First-principles data

Formula, Symmetry, Functional, Remark, Heat of formation [eV atom⁻¹]
Sb₃Al₂N₃P₂, Cm, PET-OMat-S (machine-learned potential), -, -0.09
In₂Au₂Sn₃, I4/mmm, MS1, doubtful: it includes the strain energy of another functional's geometry, -0.04
V₄Mo₃Ru, P4/mmm, r2SCAN, -, -0.22
PrPtPdIn, P6₃mc, MACE-MPA-0 (machine-learned potential), -, -0.85